Relaxed structures from a DFT study of an O vacancy near the interface of SiO2 on Si0.75Ge0.25(110) strained to Si

They can include metastable forms and reference structures, such as a clean host or a free molecule. Learned potentials proposed many of the starting structures, and made any amorphous part.

A periodic cell (Ge48H12O145Si256, charge +1, net moment 1 μB), relaxed in HSE06:
461
Lattice="10.8886 11.5491 0 -10.8886 11.5491 0 -0.1192 0.8476 31.2664" pbc="T T T"
Si 1.515 4.105 0.55
Si 1.522 15.655 0.579
Si 2.868 6.048 0.68
Si -2.918 6.09 0.651
Si 1.471 7.91 0.667
Si -8.16 9.893 0.737
Si 2.734 9.889 0.734
Si -9.39 11.884 0.658
Si 1.502 11.876 0.65
Si -2.948 13.726 0.66
Si 7.939 13.723 0.666
Si -2.923 17.634 0.697
Si 2.872 17.6 0.699
Si 1.471 19.459 0.697
Si 8.069 9.937 0.828
Si -2.815 9.953 0.815
Si -7.981 13.764 0.788
Si 2.905 13.755 0.804
Si -4.169 8.048 0.863
Si 6.707 8.042 0.883
Si -4.254 11.782 0.867
Si 6.639 11.776 0.871
Si -4.203 15.691 0.872
Si 6.688 15.696 0.859
Si 0.003 0.314 2.53
Si -1.388 2.213 2.478
Si 0.021 4.131 2.459
Si -1.391 6.031 2.477
Si 0.002 11.86 2.521
Si -1.387 13.761 2.476
Si 0.023 15.678 2.476
Si -1.386 17.58 2.503
Ge 0.016 7.959 2.58
Si -1.347 9.934 2.626
Ge 0.016 19.51 2.603
Si -1.345 21.484 2.632
Si 4.022 6.051 2.721
Si -6.897 9.915 2.716
Si 3.988 9.913 2.72
Si 4.036 17.605 2.729
Ge -5.491 8.006 2.811
Ge 5.382 8 2.823
Si -5.54 11.805 2.794
Si 5.349 11.801 2.797
Si -6.841 13.734 2.802
Si 4.056 13.735 2.809
Ge -5.492 15.678 2.835
Ge 5.408 15.681 2.832
Si 1.281 4.167 4.491
Si -2.687 6.051 4.501
Si -2.729 13.75 4.474
Si 8.159 13.75 4.475
Si 1.289 15.716 4.501
Si -2.69 17.598 4.513
Si 2.662 6.052 4.608
Si 1.297 7.949 4.619
Ge -2.703 9.912 4.607
Ge 8.183 9.911 4.609
Si -9.655 11.823 4.558
Si -4.102 11.846 4.623
Si 1.233 11.826 4.553
Si 6.786 11.845 4.627
Si 2.67 17.603 4.613
Si 1.304 19.499 4.631
Si -4.06 7.952 4.684
Si 6.825 7.95 4.688
Ge -8.243 9.91 4.654
Ge 2.638 9.909 4.654
Ge -8.284 13.754 4.651
Ge 2.611 13.753 4.657
Si -4.03 15.684 4.674
Si 6.862 15.686 4.675
Si -0.045 0.245 6.516
Ge -1.427 2.17 6.486
Ge -0.027 4.154 6.493
Si 4.078 6.046 6.504
Si -1.394 6.094 6.467
Si -0.042 11.796 6.515
Ge -1.425 13.721 6.485
Ge -0.022 15.703 6.5
Si -1.391 17.642 6.471
Si 4.082 17.596 6.508
Si -5.456 7.976 6.576
Si -0.032 7.984 6.552
Si 5.428 7.975 6.577
Si -6.802 9.905 6.571
Si -1.378 9.893 6.584
Si 4.082 9.903 6.572
Si -5.43 11.812 6.561
Si 5.457 11.809 6.566
Ge -6.815 13.759 6.59
Ge 4.078 13.759 6.598
Si -5.424 15.697 6.558
Si 5.468 15.698 6.561
Si -0.029 19.533 6.558
Si -1.38 21.44 6.586
Ge -2.773 6.067 8.418
Ge -2.774 17.614 8.415
Si 1.329 4.109 8.474
Ge 2.709 6.054 8.469
Si -4.146 8.012 8.526
Si 1.333 8.001 8.473
Si 6.741 8.009 8.526
Si -8.152 9.878 8.5
Si -2.749 9.901 8.495
Si 2.734 9.876 8.502
Si 8.137 9.898 8.495
Ge -9.548 11.817 8.47
Si -4.099 11.819 8.487
Ge 1.343 11.819 8.471
Si 6.787 11.816 8.493
Si -2.768 13.742 8.469
Si 8.117 13.74 8.468
Si -8.195 13.772 8.525
Si 2.7 13.771 8.534
Si -4.119 15.653 8.487
Si 1.335 15.657 8.48
Si 6.77 15.653 8.494
Ge 2.714 17.604 8.473
Si 1.338 19.551 8.475
Si -1.408 2.187 10.387
Si -0.023 4.085 10.396
Ge -1.35 6.065 10.387
Si 4.068 6.087 10.426
Si 0.011 8.024 10.422
Si -1.382 9.903 10.407
Ge -5.491 11.818 10.436
Si -0.042 11.821 10.432
Ge 5.397 11.811 10.445
Si -1.403 13.738 10.391
Si -0.014 15.633 10.402
Ge -5.484 15.672 10.443
Ge -1.342 17.612 10.375
Si 4.074 17.638 10.428
Si 0.014 19.573 10.42
Si -1.383 21.449 10.405
Si -0.047 23.368 10.428
Si -5.466 7.99 10.476
Si 5.419 7.985 10.475
Si -6.858 9.864 10.464
Si 4.027 9.86 10.468
Si 4.006 13.749 10.465
Si -6.889 13.751 10.454
Ge 5.408 15.673 10.455
Si 1.303 4.101 12.334
Ge 2.66 6.066 12.345
Si -9.558 11.802 12.343
Si 1.338 11.803 12.349
Si -2.759 13.742 12.317
Si 8.121 13.739 12.31
Si 1.318 15.645 12.339
Ge -2.758 17.601 12.348
Ge 2.67 17.615 12.348
Ge -2.765 6.056 12.367
Si -4.152 7.997 12.428
Si 1.295 8.023 12.396
Si 6.737 7.988 12.424
Si -8.19 9.904 12.405
Ge -2.735 9.904 12.377
Si 2.697 9.899 12.411
Ge 8.152 9.896 12.375
Si -4.119 11.84 12.39
Si 6.768 11.832 12.402
Si -8.23 13.735 12.374
Si 2.673 13.731 12.389
Si -4.111 15.642 12.386
Si 6.776 15.642 12.403
Si 1.306 19.573 12.389
Ge -1.383 2.213 14.24
Si -0.013 4.155 14.271
Si -1.378 6.066 14.29
Ge 4.083 6.065 14.326
Si -0.049 7.981 14.334
Si -5.482 11.829 14.302
Ge 0.015 11.775 14.34
Si 5.411 11.819 14.324
Si -6.849 13.718 14.271
Si 4.054 13.715 14.292
Ge -1.368 13.762 14.252
Si -5.485 15.617 14.283
Si 5.416 15.617 14.315
Si 0.015 15.696 14.283
Si -1.349 17.608 14.252
Ge 4.101 17.615 14.323
Si -0.029 19.528 14.328
Ge -0.002 23.325 14.328
Si -5.472 8.041 14.384
Si 5.412 8.03 14.378
Si -6.865 9.924 14.37
Si -1.417 9.867 14.368
Si 4.023 9.916 14.377
Si -1.414 21.404 14.361
Si 1.437 4.098 16.118
Si 1.479 15.642 16.132
Ge -2.823 17.599 16.11
Ge -2.843 6.064 16.17
Si -2.831 9.916 16.248
Si 8.064 9.901 16.244
Si -4.159 11.825 16.238
Si -8.138 13.715 16.215
Si -4.158 15.633 16.197
Si 2.695 6.04 16.257
Ge 1.273 7.974 16.344
Si -9.547 11.845 16.305
Si 1.366 11.845 16.32
Si 6.744 11.817 16.26
Ge -2.703 13.734 16.269
Si 2.794 13.707 16.255
Ge 8.18 13.74 16.258
Si 6.723 15.637 16.25
Si 2.744 17.582 16.268
Ge 1.319 19.516 16.325
Si -4.222 8.028 16.386
Si 6.686 8.004 16.365
Si -8.185 9.928 16.353
Si 2.703 9.902 16.362
Si -1.36 17.497 17.933
Si 0.153 4.21 18.016
Si -1.401 5.954 18.015
Si 0.191 15.746 18.026
Si -5.491 15.633 18.123
Si -1.468 21.528 18.129
Si -1.238 2.334 18.156
Si 3.997 5.955 18.196
Si -0.269 7.997 18.221
Si -1.496 10.008 18.152
Si 5.441 11.745 18.222
Si -5.469 11.79 18.19
Si -0.017 11.822 18.24
Si -6.811 13.713 18.159
Si 4.126 13.703 18.214
Si -1.213 13.881 18.165
Si 5.44 15.641 18.226
Si 4.038 17.527 18.222
Si -0.232 19.524 18.183
Si -0.039 23.379 18.229
Si 5.292 7.884 18.346
Si -5.615 7.953 18.378
Si 3.994 9.925 18.367
Si -6.92 9.969 18.371
O -2.335 17.081 19.211
O -2.302 5.502 19.323
H -7.721 13.745 19.341
O 0.993 4.372 19.437
H 3.194 13.701 19.38
O -2.201 14.336 19.424
O 8.638 14.299 19.391
O 8.569 10.104 19.546
O -2.363 10.184 19.547
O -4.493 11.756 19.516
O -4.525 15.622 19.473
O 1.018 15.895 19.457
O 3.13 5.898 19.595
O -10.056 11.605 19.607
O 0.889 11.605 19.598
O 6.373 11.582 19.58
O 6.389 15.638 19.578
O 3.104 17.497 19.577
O 3.121 10.212 19.749
O -7.806 10.271 19.743
O 6.154 7.556 19.778
O -4.786 7.753 19.808
Si -2.956 15.709 19.782
Si -2.923 4.131 19.916
Si 1.849 5.345 20.403
Si -3.468 10.932 20.447
Si 1.88 16.879 20.414
Si 0.237 7.964 20.493
Si 7.452 10.79 20.467
Si 0.243 19.458 20.46
Si -9.165 10.641 20.555
Si 1.778 10.653 20.557
O 1.001 6.602 20.943
O 1.005 20.799 20.938
O 1.028 9.291 20.983
O 0.979 18.1 20.965
H -1.085 19.467 21.118
H -1.075 7.976 21.165
Si 6.202 8.073 21.282
Si -4.764 8.269 21.334
O 6.803 9.552 21.33
O -4.201 9.787 21.323
O -2.762 15.918 21.375
O -2.62 4.164 21.475
O 8.047 11.851 21.526
O -2.821 12.013 21.46
O 2.295 4.513 21.701
O 2.412 16.06 21.687
O 2.02 11.464 21.922
O 4.786 8.027 22.034
O -6.245 8.313 21.999
O -9.007 11.407 21.958
O -3.903 7.29 22.316
O -3.693 18.566 22.303
O -6.144 15.482 22.483
Si -2.986 16.932 22.532
O -7.982 13.636 22.574
O 3.076 13.679 22.613
O 4.888 15.588 22.551
Si -7.73 15.214 22.729
Si 3.302 15.271 22.749
Si -2.201 4.627 22.939
Si -3.147 12.552 22.945
O 6.537 13.612 22.901
O -4.305 13.679 22.95
O -1.729 6.181 23.028
Si 7.595 12.412 22.973
O -1.688 17.731 23.125
Si -8.942 12.48 23.156
Si 2.112 12.507 23.151
O -0.997 3.702 23.464
Si -2.788 7.322 23.506
Si -4.987 15.01 23.51
Si 6.03 15.001 23.547
O 0.549 1.599 23.619
Si 4.549 8.251 23.627
Si -6.406 8.439 23.605
O -1.848 13.23 23.594
O -3.903 16.234 23.627
O -2.41 20.589 23.604
O -2.447 8.911 23.677
O 6.836 11.196 23.714
O 0.719 13.172 23.659
Si -2.557 19.007 23.664
O -3.578 4.409 23.784
O -3.671 11.31 23.807
O 8.879 12.832 23.828
O 3.389 9.293 23.936
O -7.677 9.33 23.991
Si -0.789 2.272 24.192
O 4.14 6.817 24.248
O 5.975 8.78 24.216
O -5.047 9.109 24.198
O 4.208 18.508 24.225
O 2.822 4.039 24.277
O 2.913 15.657 24.281
Si -3.604 9.823 24.395
Si 7.218 9.807 24.385
O 2.748 11.743 24.438
O -8.311 11.782 24.474
Si -0.597 13.025 24.618
H 0.517 9.09 24.735
O 0.911 9.961 24.695
Si 2.487 10.222 24.919
O 0.781 21.549 24.903
Si -8.517 10.266 25.007
O -5.642 14.826 24.975
O 5.31 14.806 24.992
O -3.062 6.892 25.063
O -2.894 18.602 25.172
H 0.394 20.715 25.163
Si -7.081 15.326 25.545
Si 3.899 15.386 25.548
O -0.822 2.531 25.793
Si 3.595 6.674 25.776
O -0.749 14.189 25.761
Si 3.714 18.305 25.756
O 2.006 6.988 25.855
O 7.636 10.061 25.909
O 2.11 18.558 25.907
O -3.287 9.996 25.968
O -0.595 7.153 26.135
O -0.479 18.731 26.206
O -1.844 4.897 26.334
O 3.941 5.195 26.317
Si -2.084 6.495 26.297
O 4.093 16.823 26.277
O -1.805 16.488 26.36
Si -1.958 18.083 26.408
O -7.987 10.033 26.522
O 2.918 9.971 26.462
H -4.195 12.325 26.498
O -7.666 14.197 26.51
O 3.261 14.295 26.535
O 4.399 7.8 26.595
O -6.414 7.898 26.593
H 6.63 12.321 26.558
Si 0.806 7.053 26.943
Si -1.443 3.461 26.964
Si 6.783 10.937 27.001
Si -4.098 10.956 27.005
Si -1.4 15.038 26.966
Si 0.935 18.61 27.006
O 5.358 10.229 27.126
O -5.561 10.351 27.217
Si 4.114 9.243 27.274
Si -6.765 9.312 27.302
O -2.727 14.396 27.644
O -2.743 7.056 27.655
O 8.13 14.37 27.662
O -2.654 18.633 27.74
O -9.512 12.857 27.844
O 1.41 12.874 27.81
O 0.91 5.784 27.903
O 1.007 8.33 27.893
O 0.998 17.333 27.949
Si -8.239 13.83 27.964
Si 2.682 13.853 27.963
O 1.089 19.886 27.961
O -0.399 3.622 28.19
O -0.375 15.202 28.206
O -3.374 10.939 28.445
O 7.51 10.859 28.432
O 9.875 12.034 28.596
O -0.984 12.058 28.572
O 2.184 3.644 28.704
O -1.189 9.465 28.734
O -1.161 20.987 28.725
Si 0.807 4.479 28.824
O 3.906 8.897 28.838
O -7.119 13.068 28.844
O 3.789 13.057 28.834
O 2.204 15.175 28.764
O -6.995 8.905 28.851
Si 0.84 16.028 28.863
O -3.485 16.531 28.942
O -3.48 4.977 28.956
Si -3.448 6.573 29.02
Si -10.346 12.139 29.019
Si 0.578 12.139 28.983
Si -3.412 14.934 29.015
Si 7.469 14.931 29.032
O -4.956 7.154 29.11
Si 0.371 9.207 29.074
O 1.143 10.63 29.133
Si 8.951 10.805 29.114
Si -1.932 10.853 29.112
O -4.934 14.42 29.094
O 5.946 14.43 29.121
Si -3.425 18.122 29.062
O -4.928 18.721 29.108
Si 0.392 20.753 29.116
O 1.128 22.189 29.201
Si -6.108 8.004 29.87
Si 4.791 8.003 29.869
Si -6.07 13.645 29.929
Si 4.819 13.632 29.941
O -2.561 7.007 30.316
O -2.566 14.495 30.334
O 8.324 14.485 30.343
O 0.569 4.868 30.373
O -10.232 12.902 30.439
O 0.7 12.886 30.412
O 0.572 16.418 30.404
O -2.552 18.535 30.366
O 0.5 8.537 30.532
O 0.483 20.078 30.573
O 3.791 7.002 30.655
O -2.029 10.939 30.713
O 8.838 10.878 30.712
O 3.78 18.559 30.667
O -5.359 12.487 30.797
O 5.539 12.471 30.798
O -5.363 9.011 30.883
O 5.525 9.009 30.89
H -7.33 10.756 30.868
H 3.566 10.761 30.867
O -6.89 14.62 30.922
O 3.994 14.594 30.939
H -5.284 16.596 31.011
H 5.591 16.58 31.012

A periodic cell (Ge48H12O145Si256), relaxed in HSE06:
461
Lattice="10.8886 11.5491 0 -10.8886 11.5491 0 -0.1192 0.8476 31.2664" pbc="T T T"
Si 1.5 15.649 0.546
Si 1.51 4.115 0.551
Si -2.928 6.088 0.64
Si -9.396 11.881 0.642
Si 1.489 11.882 0.642
Si -2.96 13.733 0.639
Si -2.938 17.643 0.641
Si 2.856 6.068 0.665
Si 1.45 7.919 0.675
Si -8.162 9.893 0.729
Si 2.718 9.894 0.732
Si 7.931 13.723 0.656
Si 2.855 17.593 0.685
Si 1.467 19.461 0.675
Si 8.057 9.947 0.811
Si -2.832 9.95 0.808
Si -7.991 13.767 0.78
Si 2.896 13.762 0.788
Si -4.184 8.043 0.851
Si 6.696 8.05 0.851
Si -4.263 11.786 0.855
Si 6.623 11.781 0.87
Si -4.215 15.7 0.851
Si 6.682 15.694 0.854
Si 0 0.315 2.52
Si -1.392 2.215 2.47
Si 0.019 4.135 2.462
Si -1.4 6.032 2.473
Si -0.008 11.865 2.517
Si -1.401 13.765 2.463
Si 0.01 15.682 2.456
Si -1.403 17.584 2.47
Ge 0.002 7.964 2.588
Si -1.36 9.938 2.62
Ge 0.008 19.51 2.583
Si -1.353 21.486 2.618
Si 4.022 6.058 2.704
Si -6.9 9.916 2.71
Si 3.982 9.915 2.714
Si 4.022 17.6 2.718
Ge -5.501 8.001 2.804
Ge 5.386 8.005 2.806
Si -5.545 11.81 2.788
Si 5.34 11.806 2.798
Si -6.847 13.739 2.795
Si 4.044 13.739 2.799
Ge -5.492 15.684 2.825
Ge 5.402 15.681 2.827
Si 1.281 4.171 4.493
Si -2.69 6.051 4.5
Si 1.228 11.827 4.548
Si -2.735 13.752 4.468
Si 8.159 13.751 4.472
Si 1.277 15.719 4.489
Si -2.691 17.601 4.501
Si 2.665 6.056 4.599
Si 1.295 7.951 4.621
Ge -8.247 9.91 4.649
Ge -2.71 9.914 4.604
Ge 8.183 9.914 4.603
Si -9.657 11.826 4.552
Si -4.109 11.849 4.62
Si 6.783 11.848 4.625
Si 2.662 17.602 4.606
Si 1.296 19.499 4.62
Si -4.067 7.951 4.678
Si 6.823 7.953 4.678
Ge 2.637 9.911 4.653
Ge -8.282 13.757 4.652
Ge 2.604 13.757 4.651
Si -4.034 15.689 4.671
Si 6.858 15.687 4.673
Si -0.04 0.247 6.516
Ge -1.425 2.172 6.484
Ge -0.022 4.156 6.498
Si 4.079 6.049 6.5
Si -1.394 6.094 6.468
Si -0.043 11.797 6.513
Ge -1.428 13.722 6.48
Ge -0.025 15.705 6.496
Si -1.396 17.644 6.47
Si 4.078 17.596 6.503
Si -5.458 7.975 6.574
Si -0.029 7.984 6.557
Si 5.432 7.977 6.575
Si -6.806 9.903 6.57
Si -1.38 9.893 6.582
Si 4.083 9.904 6.572
Si -5.432 11.812 6.563
Si 5.458 11.812 6.566
Ge -6.814 13.762 6.595
Ge 4.073 13.762 6.594
Si -5.421 15.701 6.564
Si 5.467 15.699 6.561
Si -0.03 19.533 6.556
Si -1.379 21.443 6.583
Ge -2.768 6.066 8.425
Ge -2.767 17.615 8.431
Si 1.335 4.111 8.482
Ge 2.717 6.055 8.472
Si -4.144 8.01 8.525
Si 1.337 8.002 8.479
Si 6.746 8.011 8.528
Si -8.151 9.875 8.504
Si -2.746 9.9 8.496
Si 2.739 9.876 8.508
Si 8.144 9.901 8.498
Ge -9.543 11.819 8.475
Si -4.099 11.817 8.489
Ge 1.345 11.819 8.47
Si 6.79 11.818 8.494
Si -2.768 13.741 8.468
Si 8.123 13.741 8.47
Si -8.187 13.774 8.536
Si 2.7 13.773 8.535
Si -4.117 15.654 8.5
Si 1.332 15.659 8.481
Si 6.773 15.653 8.495
Ge 2.714 17.603 8.472
Si 1.335 19.55 8.479
Si -1.399 2.188 10.392
Si -0.011 4.085 10.409
Ge -1.342 6.064 10.398
Si 4.079 6.089 10.43
Si 0.02 8.023 10.433
Si -1.376 9.9 10.409
Ge -5.485 11.812 10.444
Si -0.037 11.82 10.433
Ge 5.404 11.814 10.45
Si -1.401 13.736 10.389
Si -0.013 15.633 10.41
Ge -1.344 17.612 10.407
Si 4.077 17.636 10.426
Si 0.017 19.572 10.434
Si -1.376 21.451 10.412
Si -0.035 23.37 10.439
Si -5.46 7.986 10.478
Si 5.432 7.988 10.483
Si -6.856 9.859 10.471
Si 4.035 9.861 10.477
Si -6.878 13.752 10.469
Si 4.009 13.751 10.468
Ge -5.472 15.675 10.469
Ge 5.416 15.674 10.459
Si 1.321 4.1 12.348
Si 1.347 11.801 12.348
Si -2.756 13.74 12.315
Si 8.136 13.74 12.318
Ge 2.674 17.613 12.346
Ge -2.749 6.053 12.385
Ge 2.679 6.065 12.354
Si -4.143 7.99 12.432
Si 1.311 8.021 12.408
Si 6.749 7.992 12.438
Si -8.183 9.897 12.417
Ge -2.724 9.896 12.384
Si 2.711 9.898 12.425
Ge 8.166 9.9 12.388
Si -9.541 11.804 12.356
Si -4.111 11.833 12.399
Si 6.778 11.835 12.407
Si -8.209 13.736 12.397
Si 2.677 13.733 12.395
Si -4.104 15.642 12.424
Si 1.317 15.647 12.351
Si 6.786 15.641 12.409
Ge -2.75 17.601 12.4
Si 1.305 19.568 12.408
Ge -1.359 2.214 14.246
Ge -1.364 13.762 14.241
Si 0.018 4.152 14.295
Si -1.351 6.061 14.308
Ge 4.106 6.064 14.334
Si -5.471 11.822 14.316
Ge 0.02 11.775 14.333
Si 5.423 11.82 14.329
Si -6.826 13.721 14.301
Si 4.06 13.714 14.298
Si -5.458 15.62 14.344
Si 5.426 15.615 14.32
Si 0.012 15.699 14.299
Si -1.359 17.607 14.332
Ge 4.102 17.609 14.321
Ge 0.027 23.328 14.348
Si -5.464 8.03 14.386
Si -0.017 7.974 14.358
Si 5.433 8.032 14.396
Si -6.856 9.915 14.383
Si -1.397 9.855 14.372
Si 4.037 9.915 14.398
Si -0.028 19.522 14.357
Si -1.396 21.41 14.377
Si 1.473 4.098 16.148
Ge -2.812 6.053 16.192
Si -2.82 9.899 16.244
Si -4.131 11.822 16.24
Si 1.467 15.638 16.151
Si 6.747 15.631 16.249
Ge -2.81 17.599 16.234
Si 2.754 6.026 16.282
Si 8.083 9.901 16.259
Si 1.368 11.838 16.309
Si 6.762 11.818 16.259
Si -9.51 11.853 16.329
Si -8.088 13.724 16.265
Ge -2.687 13.741 16.256
Si 2.789 13.709 16.257
Ge 8.207 13.736 16.263
Si -4.147 15.634 16.288
Si 2.733 17.577 16.256
Si -4.203 8.012 16.38
Ge 1.317 7.96 16.371
Si 6.689 8.018 16.396
Si -8.179 9.914 16.366
Si 2.719 9.914 16.389
Ge 1.304 19.509 16.366
Si -1.371 5.933 18.048
Si 0.193 4.196 18.055
Si -1.489 9.963 18.147
Si 0.205 15.735 18.072
Si -1.365 17.466 18.095
Si -1.208 2.322 18.166
Si 4.067 5.973 18.229
Si -0.233 7.971 18.245
Si -5.441 11.784 18.192
Si -0.042 11.8 18.203
Si 5.464 11.778 18.223
Si -6.752 13.731 18.22
Si 4.131 13.716 18.205
Si -1.207 13.864 18.151
Si 5.457 15.643 18.215
Si 4.049 17.523 18.186
Si -1.454 21.52 18.154
Si -0.012 23.361 18.243
Si -5.396 15.644 18.293
Si -0.226 19.511 18.259
Si -5.606 7.939 18.359
Si 5.296 7.946 18.386
Si -6.894 9.967 18.366
Si 3.992 9.979 18.411
O -2.273 5.485 19.358
H -7.685 13.701 19.384
H 3.208 13.717 19.377
O -2.234 14.253 19.375
O 8.649 14.288 19.38
O -2.223 17 19.431
O 1.042 4.352 19.473
O -2.353 10.114 19.547
O -4.466 11.701 19.513
O 6.434 11.684 19.55
O 1.061 15.877 19.491
O 3.125 17.51 19.543
O 3.115 5.972 19.567
O 8.579 10.142 19.553
O -10.029 11.585 19.619
O 0.837 11.574 19.569
O -4.439 15.63 19.648
O 6.403 15.638 19.57
O -7.763 10.275 19.745
O -4.808 7.669 19.794
O 6.161 7.673 19.781
O 3.124 10.327 19.785
Si -2.912 4.109 19.927
Si -2.856 15.615 19.995
Si 1.907 5.344 20.42
Si -3.469 10.848 20.445
Si 1.937 16.879 20.421
Si 0.28 7.937 20.523
Si 7.465 10.853 20.469
Si 0.299 19.468 20.535
Si -9.112 10.653 20.575
Si 1.738 10.681 20.569
O 1.02 6.565 20.992
O 1.085 9.266 20.982
O 1.051 18.099 20.997
O 1.085 20.807 20.995
H -1.031 7.969 21.196
H -1.011 19.478 21.214
Si 6.219 8.148 21.321
Si -4.783 8.181 21.322
O -4.23 9.699 21.289
O 6.764 9.669 21.317
O -2.625 4.102 21.49
O -2.838 11.896 21.496
O 8.094 11.912 21.512
O -2.468 15.528 21.545
O 2.477 4.512 21.666
O 2.534 16.07 21.671
O -8.922 11.47 21.945
O 1.808 11.54 21.926
O -6.259 8.22 22.001
O 4.74 8.196 21.992
O -3.769 18.688 22.243
O -3.912 7.202 22.293
O -7.798 13.66 22.58
O 3.044 13.651 22.59
O -5.961 15.547 22.582
O 4.97 15.452 22.577
Si -7.554 15.248 22.733
Si 3.368 15.223 22.737
Si -2.167 4.575 22.942
O -1.722 6.138 23.009
Si 7.737 12.338 23.029
Si -3.241 12.386 22.98
O -4.393 13.511 22.983
Si 1.903 12.632 23.113
O 6.605 13.48 23.096
Si -2.074 15.925 23.06
O -1.628 17.511 23.122
Si -8.798 12.531 23.154
O -0.916 3.708 23.448
O 0.57 13.527 23.441
Si -2.798 7.256 23.486
Si -2.699 18.698 23.48
Si -6.439 8.341 23.607
Si 4.523 8.394 23.585
Si -4.849 14.927 23.598
Si 6.092 14.909 23.626
O 0.723 1.691 23.65
O -2.473 8.845 23.654
O -1.926 12.919 23.722
O -2.348 20.294 23.651
O -3.515 4.328 23.822
O -3.849 11.15 23.783
O 7.142 11.06 23.775
O 9.063 12.811 23.786
O -3.528 15.83 23.825
O 3.417 9.511 23.914
O -7.672 9.292 23.977
Si -0.843 14.077 24.039
Si -0.663 2.29 24.188
O 4.026 6.968 24.185
O 5.947 8.823 24.226
O -5.061 8.916 24.242
O 4.104 18.424 24.219
O 2.9 4.071 24.256
O 2.956 15.615 24.261
Si 7.356 9.605 24.396
Si -3.649 9.698 24.408
O -8.186 11.784 24.457
O 2.364 11.857 24.462
H 0.645 8.868 24.677
O 0.864 9.799 24.708
H 0.385 20.774 24.802
O 0.803 21.634 24.831
Si 2.388 10.295 24.9
O -3.066 6.835 25.047
Si -8.488 10.276 24.969
O -5.597 14.809 25.039
O -3.056 18.362 25.046
O 5.344 14.818 25.067
Si -7.028 15.378 25.545
Si 3.897 15.356 25.561
Si 3.574 6.747 25.724
O -0.809 14.235 25.672
O -0.763 2.549 25.793
Si 3.6 18.254 25.752
O 1.972 6.989 25.854
O 1.996 18.508 25.864
O 7.687 9.837 25.961
O -3.292 9.915 25.966
O -0.613 7.153 26.154
O -0.603 18.746 26.152
O -1.833 4.884 26.343
O 3.994 5.28 26.256
Si -2.092 6.476 26.294
O 3.999 16.79 26.31
Si -2.085 18.073 26.309
O 2.885 10.085 26.44
H 6.823 12.21 26.394
O -1.822 16.49 26.387
O -8.007 10.031 26.5
H -4.213 12.254 26.46
O 3.25 14.243 26.517
O -7.676 14.292 26.53
O -6.526 7.847 26.586
O 4.344 7.88 26.564
Si 6.847 10.85 26.928
Si -1.426 15.033 26.94
Si 0.804 18.607 26.948
Si -1.425 3.449 26.963
Si 0.791 7.057 26.954
Si -4.111 10.892 26.982
O 5.352 10.298 27.066
Si 4.09 9.334 27.226
O -5.568 10.272 27.19
Si -6.809 9.278 27.284
O -2.774 7.04 27.641
O -2.745 14.383 27.629
O 8.14 14.356 27.649
O -2.777 18.643 27.646
O -9.512 12.877 27.828
O 1.383 12.871 27.819
O 0.894 5.786 27.916
O 1.006 8.328 27.91
O 0.864 17.335 27.912
O 1.029 19.874 27.908
Si 2.656 13.848 27.951
Si -8.246 13.863 27.963
O -0.407 3.616 28.212
O -0.38 15.132 28.172
O 7.499 10.85 28.407
O -3.395 10.903 28.428
O -1.012 12.048 28.571
O 9.873 12.03 28.571
O 2.169 3.651 28.748
O -1.203 9.451 28.733
O 2.188 15.203 28.708
O -1.184 20.983 28.738
Si 0.791 4.486 28.841
O -7.024 8.894 28.845
O 3.906 8.981 28.801
O -7.13 13.079 28.834
O 3.755 13.063 28.845
Si 0.799 16.02 28.819
O -3.504 4.961 28.946
O -3.517 16.537 28.917
Si -3.471 6.557 29.007
Si -10.346 12.134 28.989
Si 0.547 12.14 28.985
Si -3.426 14.941 28.993
Si 7.463 14.914 29.012
Si -3.482 18.134 28.999
O -4.978 7.144 29.097
O 5.901 7.175 29.085
Si 0.357 9.206 29.081
Si -1.955 10.836 29.1
Si 8.935 10.811 29.096
O -4.943 14.419 29.091
O 5.942 14.404 29.101
Si 0.377 20.748 29.081
O 1.116 10.633 29.151
O 1.126 22.181 29.152
Si 4.756 8.05 29.827
Si -6.128 7.997 29.856
Si -6.08 13.645 29.921
Si 4.803 13.634 29.931
O -2.583 6.994 30.302
O -2.576 14.512 30.316
O 8.312 14.479 30.333
O -2.596 18.552 30.302
O 0.543 4.881 30.389
O -10.234 12.881 30.421
O 0.667 12.89 30.416
O 0.552 16.4 30.372
O 0.475 8.541 30.544
O 0.498 20.079 30.542
O 3.738 7.063 30.616
O -2.055 10.928 30.702
O 8.819 10.914 30.696
O 3.77 18.547 30.66
O -5.372 12.483 30.789
O 5.512 12.477 30.806
O -5.379 9.002 30.871
O 5.509 9.026 30.867
H -7.331 10.76 30.861
H 3.548 10.758 30.863
O -6.892 14.618 30.925
O 3.989 14.613 30.926
H -5.314 16.6 31.005
H 5.583 16.582 31.008
